Calculated properties

| Crystal | Symmetry | System | Method | Remark | Result | lab value |
|---|---|---|---|---|---|---|
| SnGe4O9 | C2 | neutral interstitial copper atom, supercell of 28 atoms | HSE | - | calculated max. energy gap near EF 1.938 eV; calculated energy gap between occupied and unoccupied states 0.976 eV; total magnetization of the cell 1 μ_B; largest on-site spin moment 0.161 μ_B | - |
| Mg3Zn4S7 | Cm | - | rev-vdW-DF2 | - | calculated max. energy gap near EF 2.492 eV; calculated energy gap between occupied and unoccupied states 2.492 eV | - |
| Bi4As2S3 | P-3m1 | tellurium-on-arsenic substitution, 1 in every 8 substituted | r2SCAN+D3(BJ) | - | calculated max. energy gap near EF 0.754 eV; calculated energy gap between occupied and unoccupied states 0.000 eV | - |
| Y2Sc2GaN5 | R3m | C substituting for N (next to 3 Ga and 3 Y), 1 in 15 | HSE | - | calculated max. energy gap near EF 0.935 eV; calculated energy gap between occupied and unoccupied states 0.935 eV; total magnetization of the cell 1 μ_B; largest on-site spin moment 0.475 μ_B | - |
| AgI | P63mc | neutral I vacancy (site 1 of 2), 32-atom cell | LDA | doubtful: the moment doesn't fit the electron count, so bands are partly filled on this k-mesh | calculated max. energy gap near EF 0.656 eV; calculated energy gap between occupied and unoccupied states 0.000 eV | undoped AgI (phase not stated): band gap = 2.8 eV (298 K) |
| KCuTe | P-6m2 | - | HISS | - | calculated max. energy gap near EF 1.926 eV; calculated energy gap between occupied and unoccupied states 1.926 eV | - |
| NiV2O6 | C2/c | neutral interstitial oxygen, supercell of 36 atoms | DD-r2SCANH | - | calculated max. energy gap near EF 3.618 eV; calculated energy gap between occupied and unoccupied states 3.618 eV; total magnetization of the cell 8 μ_B; largest on-site spin moment 1.772 μ_B | - |
| Li7TaO6 | R3 | In substituting for Li (site 1 of 3), 1 in 14 | GGA-PBEsol | - | calculated max. energy gap near EF 2.053 eV; calculated energy gap between occupied and unoccupied states 1.869 eV | - |
| InAlS3 | C2/m | - | M05 | - | calculated max. energy gap near EF 3.284 eV; calculated energy gap between occupied and unoccupied states 3.284 eV | - |
| BiSBr | P21/m | neutral S vacancy, 24-atom cell | RS-DDH | - | calculated max. energy gap near EF 2.000 eV; calculated energy gap between occupied and unoccupied states 2.000 eV | undoped BiSBr (Pnma): optical gap = 1.96 eV (optical absorption) |
| Zr3S2Se3Te | - | neutral Zr vacancy (next to 4 S and 2 Se) in a sheet, 27-atom cell | GFN1-xTB (tight binding) | - | calculated max. energy gap near EF 0.781 eV; calculated energy gap between occupied and unoccupied states 0.781 eV | - |
| MgCd3Hg2Te6 | P3m1 | indium-on-cadmium substitution (site 1 of 3), 1 in every 9 substituted | HSE | - | calculated max. energy gap near EF 0.605 eV; calculated energy gap between occupied and unoccupied states 0.000 eV | - |
| KLi2As | Pmmn | manganese-on-lithium substitution, 1 in every 32 substituted | GGA-PBEsol | doubtful: the moment doesn't fit the electron count, so bands are partly filled on this k-mesh | calculated max. energy gap near EF 0.305 eV; calculated energy gap between occupied and unoccupied states 0.000 eV | - |
| sinoite (Si2N2O) | - | platinum-on-silicon substitution, 1 in every 16 substituted | evGW@r2SCAN | doubtful | calculated max. energy gap near EF 3.348 eV | - |
| Mg5P8 | C2/m | beryllium-on-magnesium substitution (site 3 of 3), 1 in every 20 substituted | mBEEF | - | calculated max. energy gap near EF 0.960 eV; calculated energy gap between occupied and unoccupied states 0.960 eV | - |
| SiTe | Cmc21 | S substituting for Te, 4.17% S | HSE06+D3 | - | calculated max. energy gap near EF 1.055 eV; calculated energy gap between occupied and unoccupied states 1.055 eV | undoped SiTe (amorphous): optical gap = 1.24 eV (mobility edge to mobility edge transition, pump-probe reflectivity) |